Simulation summary

InGaZnO4 [P2/m], Se on O's site, Ga and Zn ordered in rows, charge +1, spin 1/2, on the O site with 2 Ga and 2 Zn at a mean 2.03 Å, about Cs symmetry, nucleus: O with 2 Ga at 1.88 Å and 1 Zn at 2.03 Å, 2.92 Å from the atom with the most spin / r2SCAN on HSE06 geometries (remark: this charge is never the stable one; in a test radical the isotropic part was over 25% off the all-electron value) / isotropic ¹⁷O hyperfine coupling a -23.3 MHz / axial ¹⁷O hyperfine coupling b (A∥ = a + 2b) -7.56 MHz